Simulation summary

crystal; symmetry; case; theory; remark; result
amorphous In-Ga-Zn oxide (In:Ga:Zn = 2:1:2); -; "Zn atom (bonded to 4 O; 3.75 Å from the defect) at an O vacancy holding one H (charge -1; as H on metal; the missing O was bonded to 3 In and 1 Zn; nearest metals In at 1.8 Å, In at 2.2 Å, Zn at 2.2 Å, In at 2.3 Å and Zn at 3.7 Å)"; r2SCAN; "such values missed their lab check; a learned potential made the glass; it may ionize in a larger cell; metals trap two of the electrons, and in HSE06 such forms are almost never as stable as charge +1"; "quadrupole coupling C_Q of ⁶⁷Zn -21.4 MHz; field-gradient asymmetry η 0.73"
Ga7AlAs8; F-43m; gallium-site tungsten (W_Ga), an ordered alloy, on the 4a site with 4 As neighbours at a mean 2.46 Å, with the pure elements as reservoirs; r2SCAN with HSE06 band edges; not checked against measurements; "formation energy with Fermi level in mid gap 3.36 eV; most stable charge with Fermi level in mid gap 1 e"
Si; Fd-3m; Cr_Si at the perfect screw dislocation, Burgers vector 1/2⟨110⟩, line along ⟨110⟩, core structure: glide set, reconstructed with a double period, one defect per 15.4 Å of line; r2SCAN; this method missed its lab check; "binding energy to the dislocation (positive if they attract, Fermi level 0.21 eV above the valence band) 0.85 eV; binding energy to the dislocation (positive if they attract, Fermi level 0.57 eV above the valence band) 1.21 eV"
GaN(10-10) clean surface; -; "reaction H2O(g) → OH* + H* (dissociative adsorption; OH goes to the Ga atom and H to the N atom) at two top atoms that face each other across a trough (bare Ga and bare N), 1.32 nm² cell"; RPBE//r2SCAN+rVV10; not checked against measurements; reaction energy (from the separated reactants to the product) -1.55 eV
bare, unpassivated (001) surface of the C54 polymorph of TiSi2; -; reacted Co(CO)3(NO) (split into C3CoO3 (on Si and Ti), N (on Si and Ti) and O (on Si and Ti)), coverage 0.64 per nm²; r2SCAN on r2SCAN+rVV10 geometries; "the thin slab distorts; the surface is metastable, as it has a lower form; other products may be lower"; work function with the adsorbate 4.44 eV
Zr at the coincidence interface of Cu(001) with TiN(001); -; most stable site, one solute atom per 0.83 nm², matched at 13:9 surface cells, rotated by 33.7°, TiN strained by 1.5% and 1.5%; r2SCAN; an idealized interface, with no sites tried inside the TiN; "shortest Zr-N distance from the solute 2.15 Å; shortest Zr-Cu distance from the solute 2.62 Å; Bader charge of the Zr solute 1.57 e; Voronoi volume of the Zr solute 14.4 Å³"
single W adatom on the Cu_0.75Sn_0.25 top layer of Cu(111); -; -; r2SCAN+rVV10; "this method missed its lab check on metal adatoms; the adatom is metastable, as it's lower once it enters or rearranges the surface; functionals disagree on its spin; the added element's arrangement is assumed"; adsorption energy from the free atom (negative if bound) -3.630 eV
4H-SiC; -; carbon-site boron paired with silicon-site germanium (B_C–Ge_Si), 4H polytype, charge 0, spin 1/2, on the hexagonal site of Si and the quasi-cubic site of C, about C1 symmetry, nucleus: B with 3 Si at 1.91 to 1.98 Å and 1 Ge at 2.01 Å, part of the defect and with the most spin; r2SCAN on HSE06 geometries; -; "quadrupole coupling eQVzz/h of ¹¹B 1.92 MHz; net spin on the atom (in its Voronoi cell) 0.281 electrons"
fluorinated β-Ga2O3(010) with 11.6×10¹⁴ F/cm²; -; "ligand transfer F* + TiCl4 → Cl* + TiFCl3, which hands Cl to a top Ga atom (originally bonded to 3 F and 2 O; already with 2 Cl in place of as many F), 1.37 nm² cell"; HSE06-D3(BJ)//r2SCAN+rVV10; "not checked against measurements; the ligand ends on another atom; the surface is metastable, as it has a lower form"; reaction energy (from the separated reactants to the separated products) -0.60 eV
antipolar orthorhombic (Pbca) HfO2 with N on 3.12% of the anion sites and H on 3.12% of the anion sites; -; stress-free, Hf32O60N2H2 cell; r2SCAN+rVV10; -; volume per cation site 32.96 Å³
W2N; I4_1/amd; Sn_i migration; r2SCAN; -; "Bader charge of Sn (at the transition state) 0.07 e; magnetic moment of Sn (at the transition state) 0 μB; relaxation volume (at the transition state) 33.3 Å³; shortest Sn-W distance (at the transition state) 2.41 Å; shortest Sn-N distance (at the transition state) 2.50 Å"
a single Co adatom on Al(111) with Bi in a quarter of its top layer; -; -; r2SCAN+rVV10; the added element's arrangement is assumed; "distance to the nearest Al atom (at the easiest hop's saddle) 2.28 Å; height above the clean surface's outermost atom (at the easiest hop's saddle) 0.47 Å; magnitude of its Hirshfeld spin moment (at the easiest hop's saddle) 1.41 μB"